Calculated properties

[r²SCAN+rVV10] silanol-terminated SiO2(101) in the α-cristobalite structure, α_OH = 4.9 OH/nm² (single silanols only), reaction O-W(NtBu)2(NMe2)* + OH → O-W(NtBu)2(OH)* + NMe2 (ligand's substitution by a radical; following O-H* + W(NtBu)2(NMe2)2 → O-W(NtBu)2(NMe2)* + HNMe2; the grafted W is bonded to one O of the surface), 1.63 nm² surface cell: length of the new W-O bond in the product = 1.90 Å